First-principles data

orthorhombic Ag2ClBr(100) surface (Fmm2), 11.2-Å-thick slab by mTASK => electron affinity 2.73 eV